First-principles data

[HSE06 ΔSCF on r2SCAN geometries] glassy InGaZnO4, O atom (neighbours Zn at 1.93 Å (which has 4 O), Ga at 1.96 Å (4 O), Zn at 2.01 Å (5 O), In at 2.21 Å (6 O); 2.51 Å from the defect) at interstitial H (charge -1; as H on metal; nearest metals Ga at 1.7 Å, Zn at 1.7 Å, Zn at 2.8 Å, Ga at 3.1 Å and Zn at 3.2 Å) (remark: not checked against measurements; a learned potential made the glass; usually not the lowest form at this charge; without the cell's charged background, about 0.2 eV higher per unit of positive charge): O 1s core-level shift (CLS) from the mean O binding energy in the pristine film = -0.55 eV